PET-OMat-S (machine-learned potential) run on WPO4F (space group C2/c) (remark: without LO-TO splitting) finished: highest phonon wavenumber at q = 0 (without LO–TO splitting) = 1123 1/cm
DFT-r2SCAN run on TiAl3-type InPd₃ (space group I4/mmm), under uniaxial strain of -1.5% in the [100] direction finished: electronic DOS in a window of about ±0.2 eV centered on the Fermi energy = 0.400 states/eV per atom, average v_F = 6.626 10⁵ m/s, total energy per atom referenced to zero strain = 1.134 meV atom⁻¹, uniaxial stress σ (positive in tension) = -1.393 GPa
DFT-PBEsol run on RbYIn2Br6 (space group R3), on the lattice of RbYIn2Cl6 finished: effective mass of electrons = 1.81 m_0
DFT-r2SCAN run on Al₂Rh₃Pt₃ (space group Pmmm) finished: V/N = 14.2 Å³/atom
DFT-PBEsol run on Ca₂Cs₄Cl₄IBr₃ (space group Amm2), ε = +1% along [010], all other strain components zero (remark: doubtful) finished: harmonic average of the effective mass of holes over crystal directions = 1.587 m_0
rSCAN run on MgAg₂C₂O₆ (space group R-3) finished: theoretical lowest direct band-gap energy E_dir = 2.158 eV
DFT-r2SCAN run on CdH12TeO9 (space group R3) finished: theoretical band gap = 4.84 eV
DFT-r2SCAN run on B20 cobalt monosilicide, under uniaxial strain of +1% in the [111] direction finished: a-axis lattice constant = 4.390 Å, mass per unit volume = 6.832 g/cc, mean nearest-neighbour distance = 2.296 Å, shortest bond length from Si to its first coordination sphere = 2.291 Å, d_max from Si to its first coordination shell = 2.736 Å, mean transverse strain ε_trans = -0.266 %; vs measured: unstrained CoSi (B20, P213): density = 6.5 g/cm³; unstrained CoSi (FeSi type (B20), P213): a = 4.447 Å (X-ray diffraction)